Task: estimate the r²SCAN+rVV10 result for C6H18O8P2Zn (C2/c).
Answer: formation enthalpy -0.86 eV atom⁻¹

Q: What does r²SCAN give for Ti5RhSb2 (I4/mcm)?
A: The formation enthalpy is -0.58 eV atom⁻¹.

Task: estimate the r²SCAN result for Sc2ZrN (Immm).
Answer: formation enthalpy -1.00 eV atom⁻¹

Q: What does r²SCAN+rVV10 give for Y6AuTe2 (Pnma)?
A: The formation enthalpy is -0.95 eV atom⁻¹.

Q: What does r²SCAN give for NaCmNb4O12 (I4/mmm)?
A: The formation enthalpy is -2.94 eV atom⁻¹.

Q: What does r²SCAN give for TiNi5As (P4/mmm)?
A: The formation enthalpy is -0.33 eV atom⁻¹.

Q: What does r²SCAN give for SrY4Zn5 (P4/mmm)?
A: The formation enthalpy is -0.34 eV atom⁻¹.

Task: estimate the r²SCAN result for Pb2ZnTeO6 (C2/m).
Answer: formation enthalpy -1.30 eV atom⁻¹

Q: What does r²SCAN give for Ba2Mg4GaSi3 (P-4m2)?
A: The formation enthalpy is -0.35 eV atom⁻¹.

Q: What does r²SCAN give for Ca3Ni6Sn5 (Immm)?
A: The formation enthalpy is -0.40 eV atom⁻¹.

Q: What does r²SCAN+rVV10 give for CsEr3Se5 (Pnma)?
A: The formation enthalpy is -2.15 eV atom⁻¹.

Task: estimate the r²SCAN result for Zr6CuAs2 (P-62m).
Answer: formation enthalpy -0.74 eV atom⁻¹

Q: What does r²SCAN give for Hf3Mn2Fe (P4/mmm)?
A: The formation enthalpy is -0.05 eV atom⁻¹.

Task: estimate the r²SCAN result for Ti3Co (Pnma).
Answer: formation enthalpy -0.11 eV atom⁻¹

Q: What does r²SCAN give for La12Co6Ag (Im-3)?
A: The formation enthalpy is -0.02 eV atom⁻¹.

Task: estimate the r²SCAN result for Cs3Al2F9 (P63/mmc).
Answer: formation enthalpy -3.57 eV atom⁻¹